First-principles data

compound & symmetry & method & result \\
\hline
Sc2NpPuO8 & Cmmm & r2SCAN+U & V/N 13.3 Å3/atom \\
Ba3Pt2Au4 & C2/m, no. 12 & r²SCAN & plasma frequency 3.74 eV; v_F,rms 7.10 ×10⁵ m/s; ρλ 25.6 ×10⁻¹⁶ Ω m²; smallest intraband plasma frequency 2.39 eV; ω_p,max 4.36 eV; product of resistivity and electron mean free path along the most favourable axis 19.2 ×10⁻¹⁶ Ω m² \\
ScNb3Mn8 & Cm, no. 8 & r²SCAN & formation energy from the elements -0.07 eV atom⁻¹ \\
C4H10CuN12 & P21/c, no. 14 & HSE & calculated E_g^dir 3.58 eV \\